| Formula | Symmetry | System | Method | C12 [GPa] | C13 [GPa] | C33 [GPa] | C44 [GPa] | Largest single-site spin moment (m_max) [Bohr magnetons] | ν (Hill average) |
|---|---|---|---|---|---|---|---|---|---|
| VRuCoAl | P4mm | on the lattice of VRuCoGa | DFT (r2SCAN) | 137.7 | 133.3 | 339.3 | 117.5 | 1.097 | 0.259 |